Calculated properties

adsorbate-free Mo (110) facet, Ru atom (in C8H10O2Ru; bonded to 6 C, and to 2 Mo of the surface) of reacted tricarbonyl(2,3-dimethylbutadiene)ruthenium (split into C8H10O2Ru (on Mo) and CO (on Mo)), adsorbed at a surface density of 0.89 × 10¹⁴ per cm² / PBEsol ΔSCF on r²SCAN+rVV10 geometries (remark: its lab check passed, but had no case like this; its calibration, in a metal, may not carry over; other products may be lower; less sure for a transition metal in a compound) / ruthenium 3d5/2 electron binding energy below the Fermi level after calibration against a single experimental peak 280.32 eV
bare RuAl(110), surface Ru atom (bonded to 6 Al and 4 Ru, and to O and Mo of the adsorbate; level with the adsorbate-free surface's top heavy atom) beside intact adsorbed MoO2Cl2, coverage 1.00 per nm² / RPBE ΔSCF on r²SCAN+rVV10 geometries (remark: its lab check passed, but had no case like this; partly dissociated, with a bond stretched by over 18%; its calibration, in a metal, may not carry over; at best metastable, as a reacted form is lower) / ruthenium 3d5/2 electron binding energy below the Fermi level after calibration against a single experimental peak 279.23 eV
hydroxylated monoclinic HfO2(-111), with 2.3 terminal OH and 2.3 bridging OH per nm², Ru atom (in C7H9Ru; bonded to 5 C, and to 3 O and Hf of the surface) of the adsorbed product of the step O-H* + Ru(EtCp)(dmpd) → O-Ru(EtCp)* + Hdmpd (dmpd = 2,4-dimethylpentadienyl), coverage 0.76 per nm² / r²SCAN ΔSCF on r²SCAN+rVV10 geometries (remark: its lab check passed, but had no case like this; its calibration, in a metal, may not carry over; the product may have lower forms; less sure for a transition metal in a compound) / Ru 3d5/2 BE (vs. E<sub>vac</sub> of the adsorbate-free surface, one-point calibration to experiment) 285.83 eV
adsorbate-free Ru (0001) facet, surface Ru atom (bonded to 9 Ru, and to O of the adsorbate; level with the adsorbate-free surface's top heavy atom; one of 2 alike) beside intact adsorbed hexafluoroacetylacetone (enol), adsorbed at a surface density of 0.99 × 10¹⁴ per cm² / r²SCAN ΔSCF on r²SCAN+rVV10 geometries (remark: its lab check passed, but had no case like this) / ruthenium 3d5/2 electron binding energy below the Fermi level after calibration against a single experimental peak 279.73 eV / Ru 3d5/2 BE shift from the substrate signal -0.27 eV / initial-state term of ΔE<sub>B</sub>(Ru 3d5/2) relative to the substrate line -0.19 eV / Ru 3d5/2 final-state shift vs. the substrate line -0.08 eV
pristine NiAl (110) facet, Ru atom (in a molecule with no bond to the surface; bonded to 10 C) of intact adsorbed Ru(EtCp)2, adsorbed at a surface density of 1.08 × 10¹⁴ per cm² / RPBE ΔSCF on r²SCAN+rVV10 geometries (remark: its lab check passed, but had no case like this; its calibration, in a metal, may not carry over; the hole is probably overscreened in this small cell; a charge-transfer final state, so the main line may lie higher; less sure for a transition metal in a compound) / ruthenium 3d5/2 electron binding energy below the Fermi level after calibration against a single experimental peak 280.16 eV
4H-SiC(0001), with one H on each top Si atom, Ru atom (in H3O4Ru; bonded to 4 O, and to 2 Si and C of the surface) of reacted RuO4 (split into ORu (on C and Si) and 3 × OH (with H from the slab, on Si)), coverage 1.02 per nm² / HSE06 ΔSCF on r²SCAN+rVV10 geometries (remark: its lab check passed, but had no case like this; its calibration, in a metal, may not carry over; other products may be lower; less sure for a transition metal in a compound) / Ru 3d5/2 BE (vs. E<sub>vac</sub> of the adsorbate-free surface, one-point calibration to experiment) 285.91 eV
adsorbate-free Ir (111) facet, Ru atom (bonded to 6 C, and to 3 Ir of the surface) of intact adsorbed RuCp2, adsorbed at a surface density of 0.98 × 10¹⁴ per cm² / RPBE ΔSCF on r²SCAN+rVV10 geometries (remark: its lab check passed, but had no case like this; partly dissociated, with a bond stretched by over 18%; its calibration, in a metal, may not carry over; at best metastable, as a reacted form is lower; less sure for a transition metal in a compound) / ruthenium 3d5/2 electron binding energy below the Fermi level after calibration against a single experimental peak 279.79 eV